First-principles data

Formula, System, Theory, Shortest bond length between an N atom of the adsorbate and an Y atom of the surface [Å], Shortest bond length between an H atom of the adsorbate and an Y atom of the surface [Å], Shortest bond length between an Si atom of the adsorbate and an O atom of the surface [Å], Largest change in Si-N bond length on adsorption [Å], Largest change in Si-H bond length on adsorption [Å], Largest change in C-N bond length on adsorption [Å]
"SiH2(NHtBu)2 adsorbed on hydroxylated bixbyite Y2O3(111), with 3.1 bridging OH per nm²", molecularly adsorbed at 0.52 per nm², r²SCAN+rVV10, 2.60, 2.37, 1.70, 0.118, 0.109, 0.020